Simulation summary

DFT-r2SCAN gives Pd₃RhSr₂Sb₄ (P4̄m2) a mean Bader basin volume V_Bader of Sr of 19.4 Å³, a mean Bader basin volume V_Bader of Rh of 22.5 Å³, a mean Bader basin volume V_Bader of Pd of 22.5 Å³ and a mean Bader basin volume V_Bader of Sb of 25.8 Å³.